First-principles data

Compound & Space group & Case & Functional & Remark & Seebeck coefficient at 900 K (doping 1e+18 per cm³) [μV/K] & Seebeck coefficient at 900 K (doping 1e+19 per cm³) [μV/K] & Seebeck coefficient at 900 K (doping 1e+20 per cm³) [μV/K] & Seebeck coefficient at 900 K (doping 1e+21 per cm³) [μV/K] \\
\hline
Ba5OSe4 & I4 & positive charge carriers (holes) & r2SCAN+SOC & - & 743 & 545 & 349 & 166 \\
Cs2PtH4 & P42/mnm & holes & r2SCAN+SOC & The holes are so heavy that they may hop rather than move in bands, which the calculation assumes & 823 & 625 & 426 & 223 \\